Computed values

When tolovkite (IrSbS) is calculated with r²SCAN, the bulk modulus is 151 GPa.

We ran r²SCAN on MgIrAl5 (P4/mmm) and found that its bulk modulus is 102 GPa.

We ran r²SCAN on Sc3Nb2WC6 (C2/m) and found that its bulk modulus is 247 GPa.

When LaNi5B2 (Immm) is calculated with r²SCAN, the bulk modulus is 167 GPa.

We ran r²SCAN on Sc2PtGa (P4/mmm) and found that its bulk modulus is 111 GPa.

We ran r²SCAN on Y3ScPd4 (Pmmm) and found that its bulk modulus is 101 GPa.

When CaPd2CuAs (P4/nmm) is calculated with r²SCAN, the bulk modulus is 101 GPa.

We ran r²SCAN on LaFeIrSi2 (I-4m2) and found that its bulk modulus is 119 GPa.

When Ti3NbGe2C2 (P3m1) is calculated with r²SCAN, the bulk modulus is 176 GPa.

When Mg8Au6Al (R-3) is calculated with r²SCAN, the bulk modulus is 78 GPa.

When Zr6Ti12O (R-3m) is calculated with r²SCAN, the bulk modulus is 111 GPa.

When LaMgNi2As2 (P-3m1) is calculated with r²SCAN, the bulk modulus is 109 GPa.

We ran r²SCAN on La2Co3RuAs4 (P-4m2) and found that its bulk modulus is 133 GPa.

We ran r²SCAN on Sc2Pd4ZnSn (R-3m) and found that its bulk modulus is 136 GPa.

We ran r²SCAN+rVV10 on C11H24BrNO2 (P-1) and found that its bulk modulus is 12 GPa.

When Y3Ru3Zn (Cmcm) is calculated with r²SCAN, the bulk modulus is 103 GPa.

We ran r²SCAN on Pd3In (Pm-3m) and found that its bulk modulus is 161 GPa.

We ran r²SCAN on SrMo2O4(AsO4)2 (P21/c) and found that its bulk modulus is 60 GPa.

When C5H11N2O5P (P-1) is calculated with r²SCAN+rVV10, the bulk modulus is 22 GPa.

We ran r²SCAN on FePd8Au2 (C2/m) and found that its bulk modulus is 178 GPa.

When Ta2FeSi2 (C2/m) is calculated with r²SCAN, the bulk modulus is 213 GPa.

We ran r²SCAN on SrCa3 (C2/m) and found that its bulk modulus is 16 GPa.

We ran r²SCAN on Y3AuGe3 (C2/m) and found that its bulk modulus is 91 GPa.

We ran r²SCAN on Sc4Ni2PdCu (R-3m) and found that its bulk modulus is 112 GPa.